- TiGa7 [#225], under biaxial strain of +0.5% in the (001) plane: DFT-r2SCAN D(E) averaged from about 0.2 eV below to about 0.2 eV above EF 0.501 states/eV per atom, elastic strain energy 0.351 meV per atom, average in-plane normal stress (+ tensile, − compressive) 0.626 GPa
- V2PdLi [#123]: MS1 D(E) averaged from about 0.2 eV below to about 0.2 eV above EF 0.891 states/eV per atom
- PtCu [#221]: rSCAN D(E) averaged from about 0.2 eV below to about 0.2 eV above EF 1.218 states/eV per atom, ⟨vF⟩ 3.012 10⁵ m/s
- Ta3Cr2Rh [#123], lattice parameters set to Ta3Mo2Rh values: MS-PBEl D(E) averaged from about 0.2 eV below to about 0.2 eV above EF 0.675 states/eV per atom
- Hf2Ni3CuGa2 [#156], uniaxial strain ε = -1.5% along [0001]: DFT-r2SCAN D(E) averaged from about 0.2 eV below to about 0.2 eV above EF 0.369 states/eV per atom, elastic strain energy 2.545 meV per atom, uniaxial stress σ (positive in tension) -3.768 GPa
- BaAu2Al2 [P4/nmm]: DFT-r2SCAN D(E) averaged from about 0.2 eV below to about 0.2 eV above EF 0.575 states/eV per atom
- Mo4Co3Pt3 [P3m1]: DFT-PBEsol D(E) averaged from about 0.2 eV below to about 0.2 eV above EF 1.048 states/eV per atom, spin polarization P close to the Fermi level -20.98 %, largest on-site spin moment 1.807 μ_B
- D019 Ti3In [P63/mmc]: WC D(E) averaged from about 0.2 eV below to about 0.2 eV above EF 1.017 states/eV per atom